PBEsol on HSE06 geometries predicts that a boron substitutional on gallium next to a phosphorus substitutional on nitrogen in wurtzite gallium(III) nitride (P63mc, No. 186) (charge +1, spin 1/2, about Cs symmetry, nucleus: N with 1 B at 1.58 Å and 3 Ga at 2.00 to 2.09 Å, 2.87 Å from the atom with the most spin) (remark: this charge is never the stable one) has an isotropic part of the nitrogen-14 hyperfine tensor of 6.43 MHz, a ¹⁴N anisotropic hyperfine constant b (A∥ = a + 2b) of 4.11 MHz, a ¹⁴N quadrupole coupling constant e²qQ/h of -0.88 MHz and a Voronoi atomic spin population ρ of 0.080 electrons.
HSE06 gives a magnesium substitutional on silicon next to a phosphorus substitutional on silicon in beta-trisilicon tetranitride (charge +1, spin 1, about C1 symmetry, nucleus: N with 2 Si at 1.74 Å and 1 Mg at 1.98 Å, with the most spin) an isotropic part of the nitrogen-14 hyperfine tensor of 11.7 MHz, a ¹⁴N anisotropic hyperfine constant b (A∥ = a + 2b) of 18.0 MHz, a ¹⁴N quadrupole coupling constant e²qQ/h of 5.06 MHz, an EFG asymmetry (Vxx − Vyy)/Vzz of 0.68, a Voronoi atomic spin population ρ of 0.747 electrons and a Ns↑ − Ns↓ in the atom's PAW sphere of 0.018 electrons.
r2SCAN on HSE06 geometries gives Zr on Al's site next to interstitial N in wurtzite AlN (P63mc) (charge -1, spin 1/2, about C1 symmetry, nucleus: N with 3 Al at 1.76 to 2.00 Å and 1 Zr at 2.05 Å, part of the defect, 2.06 Å from the atom with the most spin) (remark: this charge is never the stable one; in a test radical the isotropic part was over 25% off the all-electron value) an isotropic part of the nitrogen-14 hyperfine tensor of 45.8 MHz and a ¹⁴N anisotropic hyperfine constant b (A∥ = a + 2b) of 22.2 MHz.
PBEsol on HSE06 geometries gives a silicon substitutional on boron next to a boron monovacancy in c-boron nitride (charge +1, spin 3/2, about Cs symmetry, nucleus: N with 3 B at 1.52 to 1.53 Å, 2.85 Å from the atom with the most spin, mean of 2 alike) an isotropic part of the nitrogen-14 hyperfine tensor of 10.4 MHz, a ¹⁴N anisotropic hyperfine constant b (A∥ = a + 2b) of 9.86 MHz, a ¹⁴N quadrupole coupling constant e²qQ/h of 1.80 MHz and a Voronoi atomic spin population ρ of 0.573 electrons.
PBEsol on HSE06 geometries predicts that an indium substitutional on zinc next to a nitrogen substitutional on oxygen in wurtzite zinc(II) oxide (charge +1, spin 1/2, about C1 symmetry, nucleus: N with 3 Zn at 1.98 to 2.12 Å and 1 In at 2.07 Å, part of the defect and with the most spin) has an isotropic part of the nitrogen-14 hyperfine tensor of 11.5 MHz, a ¹⁴N anisotropic hyperfine constant b (A∥ = a + 2b) of 19.3 MHz, a ¹⁴N quadrupole coupling constant e²qQ/h of 2.82 MHz and a Voronoi atomic spin population ρ of 0.425 electrons.
r2SCAN on HSE06 geometries predicts that N on O's site next to P on Si's site in HfSiO4 (I41/amd) (charge -1, spin 1/2, about C1 symmetry, nucleus: N with 1 P at 1.56 Å and 2 Hf at 2.10 to 2.20 Å, part of the defect, 4.35 Å from the atom with the most spin) (remark: this charge is never the stable one; in a test radical the isotropic part was over 25% off the all-electron value) has an isotropic part of the nitrogen-14 hyperfine tensor of 1.16 MHz and a ¹⁴N anisotropic hyperfine constant b (A∥ = a + 2b) of 0.06 MHz.
r2SCAN on HSE06 geometries gives Al on In's site next to N on O's site in bixbyite In2O3 (Ia-3) (charge +2, spin 1/2, on the In site with 6 O at a mean 2.19 Å, about C1 symmetry, nucleus: N with 1 O at 1.37 Å, 1 Al at 1.91 Å and 1 In at 2.53 Å, part of the defect and with the most spin) (remark: in a test radical the isotropic part was over 25% off the all-electron value) an isotropic part of the nitrogen-14 hyperfine tensor of 51.4 MHz and a ¹⁴N anisotropic hyperfine constant b (A∥ = a + 2b) of 36.0 MHz.
r2SCAN on HSE06 geometries gives a nitrogen substitutional on oxygen next to a tin substitutional on gallium in β-gallia (C2/m, No. 12) (charge +1, spin 1/2, on the Ga site with 6 O at a mean 2.00 Å and the O site with 3 Ga at a mean 1.87 Å, about Cs symmetry, nucleus: N with 2 Ga at 1.89 Å and 1 Sn at 2.05 Å, part of the defect and with the most spin) (remark: in a test radical the isotropic part was over 25% off the all-electron value) an isotropic part of the nitrogen-14 hyperfine tensor of 61.4 MHz and a ¹⁴N anisotropic hyperfine constant b (A∥ = a + 2b) of 40.8 MHz.
PBEsol on HSE06 geometries gives Al on Si's site next to B on Si's site in Si2N2O (Cmc21) (charge 0, spin 1, about C1 symmetry, nucleus: N with 1 B at 1.58 Å, 1 Si at 1.77 Å and 1 Al at 1.93 Å, with the most spin) an isotropic part of the nitrogen-14 hyperfine tensor of 8.18 MHz, a ¹⁴N anisotropic hyperfine constant b (A∥ = a + 2b) of 15.0 MHz, a ¹⁴N quadrupole coupling constant e²qQ/h of 3.19 MHz and a Voronoi atomic spin population ρ of 0.658 electrons.
HSE06 predicts that an aluminum substitutional on zirconium next to a nitrogen substitutional on oxygen in monoclinic zirconium oxide (P21/c, No. 14) (charge +1, spin 1/2, on the O site with 3 Zr at a mean 2.09 Å, about C1 symmetry, nucleus: N with 1 O at 1.39 Å, 1 Al at 1.93 Å and 1 Zr at 2.24 Å, part of the defect and with the most spin) (remark: this charge is never the stable one) has an isotropic part of the nitrogen-14 hyperfine tensor of 32.0 MHz, a ¹⁴N anisotropic hyperfine constant b (A∥ = a + 2b) of 41.3 MHz, a ¹⁴N quadrupole coupling constant e²qQ/h of -6.50 MHz, an EFG asymmetry (Vxx − Vyy)/Vzz of 0.64, a Voronoi atomic spin population ρ of 0.793 electrons and a Ns↑ − Ns↓ in the atom's PAW sphere of 0.021 electrons.